crystal & space group & system & theory & remark & result \\
\hline
uncovered Pt(111) surface & - & reaction BH3 → BH2* + H* (dissociative adsorption), periodic surface cell, 1.07 nm² & r2SCAN+rVV10 & not checked against measurements; its electronic state is in doubt; other bonds change too & reaction energy (from the separated reactants to the product) -3.21 eV \\
amorphous SiO2 with 4.1 OH per nm² & - & reaction (O)2Zr(NMe2)2* + H2O → (O)2Zr(NMe2)(OH)* + HNMe2 (co-reactant's ligand exchange; following O-H* + Zr(NMe2)4 → O-Zr(NMe2)3* + HNMe2 and then O-H* + O-Zr(NMe2)3* → (O)2Zr(NMe2)2* + HNMe2; the grafted Zr is bonded to two O and one OH of the surface), 1.45 nm² cell & transition-state theory on r2SCAN+rVV10 & this method missed its lab check on barriers; a barrierless path may exist; one patch of a glass that a learned potential made & log10 of the rate constant of crossing the barrier in s⁻¹ (from the adsorbed state, 100 °C) 9.4; log10 of the rate constant of crossing the barrier in s⁻¹ (from the adsorbed state, 200 °C) 10.1; log10 of the rate constant of crossing the barrier in s⁻¹ (from the adsorbed state, 300 °C) 10.6; log10 of the rate constant of crossing the barrier in s⁻¹ (from the adsorbed state, 400 °C) 10.9 \\
monoclinic HfO₂ & - & vacancy on the oxygen sublattice adjacent to a strontium substitutional on hafnium, 3-fold Hf-coordinated O site, mean distance 2.08 Å, total magnetic moment 0 μB for q = 0 and 1 μB for q = -1 & HISS & this method missed its lab check & transition level above valence band (0/-1) 5.00 eV; transition level below conduction band (0/-1) 1.57 eV \\
RuCl₂(CO)₃* → RuCl(CO)₃* + Cl* on Ru(0001) already carrying 15.7 × 10¹⁴ Zn adatoms/cm² & - & cell cross-section 1.02 nm^2 & r2SCAN+rVV10//rev-vdW-DF2 & the same calculation in rev-vdW-DF2 missed its lab check on clean surfaces' barriers; it may split as it lands & activation barrier from the adsorbed reactant 0.03 eV \\
amorphous In-Ga mixed oxide with a molar In-to-Ga ratio of 2:1 & - & In atom (bonded to 6 O at 2.08 to 2.56 Å), non-defective cell, melt-quench realization 3 & r2SCAN & such values missed their lab check, which had only other elements; a learned potential made the glass & quadrupole coupling C_Q of ¹¹⁵In -182 MHz; field-gradient asymmetry η 0.58 \\
wurtzite ZnO & P6₃mc & potassium substitutional on zinc, charge 0, spin 1/2, about Cs symmetry, nucleus: Zn with 4 O at 1.96 to 1.99 Å, 3.34 Å from the atom with the most spin, mean of 2 alike & HSE06 & the isotropic part lacks core polarization & principal ⁶⁷Zn hyperfine value (smallest in size) -0.90 MHz; principal ⁶⁷Zn hyperfine value (middle in size) -1.14 MHz; principal ⁶⁷Zn hyperfine value (largest in size) -1.18 MHz \\
dissociation of adsorbed Si₂H₆ into 2 adsorbed SiH₃ on Rh(211) at a Cl precoverage of 5.6 nm⁻² & - & cell cross-section 1.07 nm^2 & harmonic transition-state theory on r2SCAN+rVV10//rev-vdW-DF2 & the same calculation in rev-vdW-DF2 missed its lab check on clean surfaces' barriers; the path may rise further; any barrier to entering the layer is left out; only an estimate, as no saddle converged; the slab's lower magnetic state isn't used & log10 of the reaction probability per collision from the gas (300 °C, if the layer doesn't block it) -0.3 \\
sapphire (Al₂O₃) & - & nitrogen substitutional on oxygen adjacent to a calcium substitutional on aluminum, charge 0, C1 symmetry, atom: the defect's N, with 1 O, 3 Al and 1 Ca as neighbours & r2SCAN & - & single-atom (Einstein) wavenumber (stiffest axis, with all other atoms held) 766 cm-1; single-atom (Einstein) wavenumber (middle axis, with all other atoms held) 678 cm-1; single-atom (Einstein) wavenumber (softest axis, with all other atoms held) 655 cm-1 \\
Al diffusion along the coherent interface of Cu(111) with two sheets of h-BN & - & lattices matched 1:1 by surface cells, in-plane rotation 0°, BN lattice strained to fit by 0.7% and 0.7% & r2SCAN+rVV10 & the same calculation in r2SCAN missed its lab check; an idealized interface & energy of the substitutional Al above the most stable state of Al there 0.00 eV; energy of the pair of substitutional Al and a vacancy on Cu sites above the most stable state of Al there 1.01 eV; energy of the Al interstitial or interstitialcy above the most stable state of Al there 1.23 eV \\
Ru(C6H6)(chd) adsorbed on Al-terminated RuAl(100) precovered with 22.3 Ru per nm² & - & 1.61 nm² cell, chd: 1,3-cyclohexadiene & rev-vdW-DF2 & the surface itself rearranges; an adsorbate's ring lies on the surface, and has nearly left its metal; it may split as it lands; the search may have missed a lower arrangement of the layer & shortest bond from adsorbate Ru to surface Ru 2.33 Å; shortest bond from adsorbate C to surface Ru 2.14 Å; shortest bond from adsorbate H to surface Ru 1.99 Å; longest C-C bond length within the adsorbate 1.54 Å; longest Ru-C bond length within the adsorbate 2.40 Å; C-H bond length within the adsorbate 1.19 Å \\
3C-SiC & - & erbium substitutional on silicon, charge-neutral paramagnetic centers with 1 unpaired electron, N_def = 1×10^20 cm^-3 & r2SCAN + T-matrix and Boltzmann transport & this method missed its lab check; leaves out scattering by the defect's spin or reorientation & mean phonon-defect scattering rate (2 THz) 11 ns⁻¹; mean phonon-defect scattering rate (3 THz) 440 ns⁻¹; mean phonon-defect scattering rate (4 THz) 230 ns⁻¹; mean phonon-defect scattering rate (6 THz) 65 ns⁻¹; mean phonon-defect scattering rate (8 THz) 97 ns⁻¹; mean phonon-defect scattering rate (12 THz) 83 ns⁻¹ \\
a 3-atom Ni cluster on Si(111), with one H on each top Si atom & - & lowest form found, including any reaction with the surface & r2SCAN+rVV10 & an atom lies within the surface; it reacts with the surface, and a lower structure may well be missing & shortest distance to a surface Si atom 2.24 Å \\
clean Cu(110) + 2.8 S/nm² & - & recoil ejection of S from the surface, individual trajectory of sulfur recoiling perpendicularly outward from the very top of the slab, initial kinetic energy 5.594 eV, 5 S–Cu bonds to the surface, 0 K, 0.72 nm² cell & r2SCAN molecular dynamics & - & rise of the S (at 9.22 fs) 0.52 Å; rise of the S (at 19.88 fs) 1.05 Å; rise of the S (at 33.39 fs) 1.58 Å; rise of the S (at 48.54 fs) 2.02 Å; rise of the S (at 72.48 fs) 2.53 Å; rise of the S (at 106.46 fs) 3.04 Å \\